compound, symmetry, system, theory, remark, result
Pb6SeTe5, P2/m, +4.5% [100]/[001] shear strain, DFT-PBEsol, doubtful: the gap is so narrow that the bands may be inverted, hole effective mass mh* harmonically averaged over directions 0.097 m_e
TlMnZrF7, Cmcm, -, DFT (r2SCAN), -, largest single-site spin moment (m_max) 4.650 Bohr magnetons